Relaxed structures from a DFT study of the bcc Mo(110) / Ca-terminated CrB-type CaSi(010) junction

They can include metastable forms and reference structures, such as a clean host or a free molecule. Learned potentials proposed many of the starting structures, and made any amorphous part.

One of the parted halves (36 Ca and 36 Si atoms), relaxed in r2SCAN with the first 36 atoms held:
72
Lattice="7.7599 0 0 0 13.6374 0 0 0 39" pbc="T T F"
Si 3.142 1.313 25.796
Si 7.022 1.313 25.796
Si 3.142 5.859 25.796
Si 7.022 5.859 25.796
Si 3.142 10.404 25.796
Si 7.022 10.404 25.796
Ca 1.202 3.586 26.544
Ca 5.082 3.586 26.544
Ca 1.202 8.132 26.544
Ca 5.082 8.132 26.544
Ca 1.202 12.677 26.544
Ca 5.082 12.677 26.544
Ca 3.142 1.313 28.932
Ca 7.022 1.313 28.932
Ca 3.142 5.859 28.932
Ca 7.022 5.859 28.932
Ca 3.142 10.404 28.932
Ca 7.022 10.404 28.932
Si 1.202 3.586 29.68
Si 5.082 3.586 29.68
Si 1.202 8.132 29.68
Si 5.082 8.132 29.68
Si 1.202 12.677 29.68
Si 5.082 12.677 29.68
Si 3.142 3.586 31.151
Si 7.022 3.586 31.151
Si 3.142 8.132 31.151
Si 7.022 8.132 31.151
Si 3.142 12.677 31.151
Si 7.022 12.677 31.151
Ca 1.202 1.313 31.899
Ca 5.082 1.313 31.899
Ca 1.202 5.859 31.899
Ca 5.082 5.859 31.899
Ca 1.202 10.404 31.899
Ca 5.082 10.404 31.899
Si 5.09 12.677 16.917
Ca 3.27 1.167 18.115
Ca 6.904 1.166 18.118
Ca 3.27 10.551 18.116
Ca 6.904 10.551 18.119
Ca 3.138 5.859 18.271
Ca 7.033 5.859 18.27
Si 1.205 3.485 18.902
Si 1.206 8.233 18.902
Si 5.085 3.541 18.974
Si 5.085 8.177 18.974
Si 5.086 12.677 19.25
Si 3.129 3.572 20.418
Si 7.041 3.571 20.418
Si 3.129 8.147 20.418
Si 7.041 8.147 20.418
Si 3.097 12.677 20.457
Si 7.069 12.678 20.466
Ca 1.205 1.252 21.152
Ca 5.084 1.3 21.234
Ca 1.205 5.858 21.167
Ca 5.085 5.858 21.167
Ca 5.084 10.418 21.234
Ca 1.205 10.466 21.152
Ca 3.135 3.583 23.572
Ca 7.03 3.583 23.572
Ca 3.135 8.134 23.572
Ca 7.03 8.134 23.572
Ca 3.144 12.677 23.585
Ca 7.022 12.677 23.587
Si 1.202 1.317 24.328
Si 5.082 1.318 24.341
Si 1.202 5.859 24.32
Si 5.082 5.859 24.314
Si 1.202 10.4 24.328
Si 5.082 10.4 24.341

One of the parted halves (36 Ca and 36 Si atoms), relaxed in r2SCAN with the first 36 atoms held:
72
Lattice="7.7599 0 0 0 13.6374 0 0 0 39" pbc="T T F"
Si 3.142 1.313 25.796
Si 7.022 1.313 25.796
Si 3.142 5.859 25.796
Si 7.022 5.859 25.796
Si 3.142 10.404 25.796
Si 7.022 10.404 25.796
Ca 1.202 3.586 26.544
Ca 5.082 3.586 26.544
Ca 1.202 8.132 26.544
Ca 5.082 8.132 26.544
Ca 1.202 12.677 26.544
Ca 5.082 12.677 26.544
Ca 3.142 1.313 28.932
Ca 7.022 1.313 28.932
Ca 3.142 5.859 28.932
Ca 7.022 5.859 28.932
Ca 3.142 10.404 28.932
Ca 7.022 10.404 28.932
Si 1.202 3.586 29.68
Si 5.082 3.586 29.68
Si 1.202 8.132 29.68
Si 5.082 8.132 29.68
Si 1.202 12.677 29.68
Si 5.082 12.677 29.68
Si 3.142 3.586 31.151
Si 7.022 3.586 31.151
Si 3.142 8.132 31.151
Si 7.022 8.132 31.151
Si 3.142 12.677 31.151
Si 7.022 12.677 31.151
Ca 1.202 1.313 31.899
Ca 5.082 1.313 31.899
Ca 1.202 5.859 31.899
Ca 5.082 5.859 31.899
Ca 1.202 10.404 31.899
Ca 5.082 10.404 31.899
Ca 3.142 1.314 18.305
Ca 7.021 1.312 18.301
Ca 3.141 5.858 18.303
Ca 7.022 5.859 18.302
Ca 3.142 10.405 18.305
Ca 7.022 10.406 18.301
Si 1.201 3.584 18.956
Si 5.082 3.586 18.956
Si 1.202 8.131 18.954
Si 5.081 8.131 18.957
Si 1.202 12.678 18.956
Si 5.081 12.677 18.956
Si 3.141 3.588 20.436
Si 7.021 3.586 20.434
Si 3.141 8.134 20.435
Si 7.022 8.134 20.434
Si 3.142 12.68 20.435
Si 7.022 12.679 20.434
Ca 1.201 1.314 21.198
Ca 5.082 1.314 21.198
Ca 1.201 5.86 21.197
Ca 5.082 5.86 21.198
Ca 1.202 10.406 21.197
Ca 5.081 10.406 21.198
Ca 3.142 3.586 23.583
Ca 7.022 3.586 23.584
Ca 3.142 8.131 23.583
Ca 7.022 8.131 23.583
Ca 3.142 12.678 23.583
Ca 7.022 12.677 23.583
Si 1.202 1.314 24.323
Si 5.082 1.313 24.323
Si 1.202 5.858 24.323
Si 5.082 5.858 24.323
Si 1.202 10.404 24.323
Si 5.082 10.404 24.323
